Calculated properties

the reaction HCOO* → HCO* + O* on Ru(10-11) | r²SCAN+rVV10//rev-vdW-DF2 (remark: not checked against measurements) | energy of reaction with all species adsorbed separately -0.75 eV